When an O atom (bonded to 1 In, 1 Ga and 1 Zn; 3.39 Å from the defect) at an O vacancy (charge 0; the missing O was bonded to 1 In and 2 Zn; nearest metals Zn at 1.6 Å, In at 1.8 Å, Zn at 2.1 Å, Zn at 3.8 Å and In at 4.0 Å) in low-density non-crystalline InGaZnO<sub>4</sub> (mass density 5.24 g/cm³) is calculated with r2SCAN (remark: not checked against measurements; a learned potential made the glass; with the core hole its sign may differ), the O 1s binding energy shift without final-state effects, relative to the O average in the defect-free film is -0.59 eV and the initial-state ΔBE(O 1s) vs. the same atom without the defect is -0.35 eV.